## Lu2Ta3N4 [P63/mmc], compare: mixture
RPBE results
volume calculated with the RPBE functional: 12.80 Å^3/atom
formation energy computed using the RPBE functional: -1.148 eV atom⁻¹